Crystal	Space group	Theory	Result
hexagonal Sc₃BiP₂	P6₃/mmc	r²SCAN	states at Fermi level with spin-orbit coupling 0.39 per eV per atom
monoclinic Ti₂CuGa₃	Cm	r²SCAN	electrons per atom (filled shells, Ti 3d) 3.0; band centre from the Fermi level (filled shells, Ti 3d) -1.72 eV; electrons per atom (filled shells, Cu 3d) 9.7; band centre from the Fermi level (filled shells, Cu 3d) -3.71 eV; electrons per atom (filled shells, Ga 4s) 1.1; band centre from the Fermi level (filled shells, Ga 4s) -7.46 eV